crystal; system; theory; remark; binding energy of the occupied level numbered 1 from the HOMO, degenerate sets counted once [eV]; binding energy of the occupied level numbered 2 from the HOMO, degenerate sets counted once [eV]; binding energy of the occupied level numbered 3 from the HOMO, degenerate sets counted once [eV]; binding energy of the occupied level numbered 4 from the HOMO, degenerate sets counted once [eV]; binding energy of the occupied level numbered 5 from the HOMO, degenerate sets counted once [eV]; binding energy of the occupied level numbered 6 from the HOMO, degenerate sets counted once [eV]
gaseous Rh(O2CH)2; name: bis(formato)rhodium; G0W0@ωB97X-D3(BJ)//ωB97X-D3(BJ); not checked against measurements; 9.7; 10.1; 10.5; 10.9; 11.6; 12.0